Simulation summary

GGA-PBEsol predicts that TiO2(B) has a shortest Ti–X distance (X in the first shell) of 1.768 Å and a longest Ti–neighbour distance in the first coordination sphere of 2.121 Å.